We ran GGA-PBEsol on Ga2 Y3 Zn1 (I4/mmm) (+3% equibiaxial strain in (001), other strain components zero) and found that its calculated band gap is 0.0 eV.
We ran r²SCAN on TaIr2Co (Ama2) and found that its calculated band gap is 0.0 eV.
When Ge1 P4 S7 (P$\bar{3}$m1) is calculated with HSE, the calculated band gap is 0.5 eV.
When Al2 La3 O9 Ti1 (P$\bar{3}$m1) (+3% biaxial strain parallel to (11$\bar{2}$0)) is calculated with PBEsol+DMFT, the calculated band gap is 0.3 eV.
We ran r²SCAN on Mo3 S6 Te2 Ti1 (P3m1) and found that its calculated band gap is 0.0 eV.
When S1 Te3 V1 W1 (P3m1) (without spin polarization) is calculated with DFT-LDA, the calculated band gap is 0.0 eV.
When K4 Ni1 Pd1 Te4 (C2/m) is calculated with HSE, the calculated band gap is 1.0 eV.
We ran HSE on AuIn4P2 (C2/m) (remark: doubtful: it relaxed to a cell whose proportions differ from the given one's by over 8%) and found that its calculated band gap is 0.0 eV.